1. SiF(CH3)2* dissociation into SiFCH3* and CH3* on Ru(0001): RPBE//rev-vdW-DF2 (remark: not checked against measurements) ΔE_rxn (species adsorbed separately) -0.35 eV
2. a-HfO2 (6.7 OH/nm²), reaction [C4H9S]* + Hf(MeCp)2Me2 → Me* + [C4H9S]Hf(MeCp)2Me (Hf(MeCp)2Me2 = dimethylbis(methylcyclopentadienyl)hafnium) at a full inhibitor layer of butanethiol (bound by BuSH + OH* → C4H9S* + H2O; 3.3 per nm²), 1.19 nm² cell: rev-vdW-DF2//r2SCAN+rVV10 (remark: not checked against measurements; one patch of a glass that a learned potential made; the separated products may be too high) overall energy change of reaction from isolated reactants to isolated products 0.41 eV
3. the reaction Al(C2H5)* + H* → Al* + C2H6* on Al-terminated Al3Ti(110): optB88-vdW//rev-vdW-DF2 (remark: this method puts whole depositions too far uphill) ΔE_rxn (species adsorbed separately) -0.07 eV
4. Mo (110), bare, reaction MoO2Cl2 → MoOCl2* + O* at a full inhibitor layer of butanal (bound by butanal → C4H7O* + ½ H2; 5.9 per nm²), less one molecule per cell,, 1.54 nm² cell: rev-vdW-DF2//r2SCAN+rVV10 (remark: not checked against measurements; the inhibitors move aside, over an unknown barrier) reaction energy to the adsorbed products, relative to the separated reactants -2.77 eV
5. the reaction TiI4* + SiI3* → TiI3* + SiI4* on Si-terminated C49-TiSi2(021) (axes a < c < b): optB88-vdW//rev-vdW-DF2 (remark: this method puts whole depositions too far uphill; the surface itself rearranges; an adsorbate has partly split) ΔE_rxn (species adsorbed separately) 1.12 eV
6. H-terminated Si(100)-(2×1), one H per surface dimer atom, reaction GeCl4 → GeCl3* + Cl*, 1.18 nm² cell: rev-vdW-DF2//r2SCAN+rVV10 (remark: not checked against measurements) reaction energy to the adsorbed products, relative to the separated reactants -0.90 eV
7. the reaction Ti(CH3CH(CH3)O)3(NH2)* → Ti(CH3CH(CH3)O)3(NH)* + H* on N/Ti-terminated TiN(100): rev-vdW-DF2 (remark: this method puts whole depositions too far uphill) ΔE_rxn (species adsorbed separately) 0.94 eV
8. surface reaction RhCl(CO)_ads → RhCl_ads + CO_ads on Rh(111) with an I precoverage of 4.0 × 10¹⁴ atoms/cm², 1.01 nm² cell: RPBE//rev-vdW-DF2 (remark: this method puts whole depositions too far uphill) ΔE_rxn (species adsorbed separately) 0.16 eV
9. surface reaction SiH2CH2CHCH2_ads → SiHCH2CHCH2_ads + H_ads on CoSi2(110), Co/Si termination: optB88-vdW//rev-vdW-DF2 (remark: not checked against measurements; the surface itself rearranges) ΔE_rxn (species adsorbed separately) 0.04 eV
10. amorphous SiO2 with 4.1 OH per nm², reaction C5H9O2* + H* → tBuCOOH at a full inhibitor layer of pivalic acid (bound by tBuCOOH + OH* → C5H9O2* + H2O; 2.8 per nm²), 1.45 nm² cell: r2SCAN+rVV10 (remark: this method missed its lab check on layers' densities and losses; one patch of a glass that a learned potential made; the slab has a lower form) reaction energy before product desorption 1.23 eV, ΔE_r (gaseous product desorbed) 2.06 eV, energy of desorption of the volatile product 0.83 eV
11. the reaction CH3CHNCH3* → CH3CNCH3* + H* on Ni/Si-terminated NiSi(111): rev-vdW-DF2 (remark: not checked against measurements) ΔE_rxn (species adsorbed separately) -0.02 eV
12. *Si2H6 + *I → *SiH3SiH2 + *HI over Si-terminated TiSi(210) (cell axes b < c < a): optB88-vdW//rev-vdW-DF2 (remark: not checked against measurements; an adsorbate has partly split) ΔE_rxn (species adsorbed separately) 0.90 eV
13. splitting of surface-bound PO into adsorbed oxygen and phosphorus atoms on Si-terminated Mo3Si(110): RPBE//rev-vdW-DF2 (remark: not checked against measurements) ΔE_rxn (species adsorbed separately) -0.69 eV
14. reaction AlH(N(CH3)2)* → AlH* + N(CH3)2* on Al-terminated θ-CuAl2(001): RPBE//rev-vdW-DF2 (remark: this method puts whole depositions too far uphill) ΔE_rxn (species adsorbed separately) 0.39 eV
15. loss of one H atom from adsorbed CHCHCCHC to the Ni(111) surface, leaving CCHCCHC* and H*: rev-vdW-DF2 (remark: not checked against measurements) ΔE_rxn (species adsorbed separately) 0.12 eV
16. surface step SiH2OC(CF3)(CHC(CF3)(O))* → SiHOC(CF3)(CHC(CF3)(O))* + H* on the Ir(111) surface: rev-vdW-DF2 (remark: not checked against measurements; a pose with a barely broken bond is lower) ΔE_rxn (species adsorbed separately) -1.02 eV